Calculated properties

Task: estimate the HISS result for Hf2SiNi4Ge4 (Immm).
Answer: density of states within about 0.4 eV of the Fermi level 0.282 states/eV per atom

Q: What does HSE give for Sr2YScAg4Zn4 (C2/m) (under +2.25% shear between [001] and [010])?
A: The density of states within about 0.4 eV of the Fermi level is 0.639 states/eV per atom, the energy relative to the unstrained cell is 0.298 meV/atom and the shear stress is 0.196 GPa.

Task: estimate the r²SCAN result for Zr8Zn4InGa3 (Immm) (-3% isotropic strain within the (010) plane).
Answer: density of states within about 0.4 eV of the Fermi level 0.670 states/eV per atom, energy relative to the unstrained cell 13.64 meV/atom and mean in-plane stress, positive in tension -3.818 GPa

Task: estimate the r²SCAN result for Ag4InGa (Cmcm) (-1% isotropic strain within the (100) plane).
Answer: density of states within about 0.4 eV of the Fermi level 0.220 states/eV per atom, energy relative to the unstrained cell 1.883 meV/atom and mean in-plane stress, positive in tension -1.762 GPa

Task: estimate the HISS result for InSbSe4 (P2/m).
Answer: density of states within about 0.4 eV of the Fermi level 0.385 states/eV per atom

Q: What does PBEsol+SOC give for Fe7Co2Al3 (C2/m)?
A: The density of states within about 0.4 eV of the Fermi level is 0.832 states/eV per atom, the largest spin moment on one atom is 2.435 μB, the largest orbital moment on one atom, in size is 0.048 μB and the energy relative to the Immm order with 67% unlike pairs is -81.81 meV/atom.

Q: What does DFT-LDA give for La4Cd4SiGe3 (C2)?
A: The density of states within about 0.4 eV of the Fermi level is 0.559 states/eV per atom.

Task: estimate the r²SCAN result for Cu2PdAuSn2 (P4/nmm).
Answer: density of states within about 0.4 eV of the Fermi level 0.322 states/eV per atom